{"compound": "Cr1 Ga2 O5", "space_group": "P2/m", "method": "r2SCAN+U", "V/N [Å^3/atom]": 10.3}
{"compound": "Mn1 Mo1 Ru6", "space_group": "P-6m2", "system": "double counting: fixed, bands: r2scan, kelvin: 600", "method": "r2SCAN+DMFT at 600 K with a fixed double counting, paramagnetic", "E_g (DMFT, paramagnetic) [eV]": 0.0, "DMFT mass enhancement": 1.31, "local magnetic moment at long times in dynamical mean-field theory [Bohr magnetons]": 0.83, "instantaneous on-site magnetic moment m_inst (DMFT) [Bohr magnetons]": 2.33}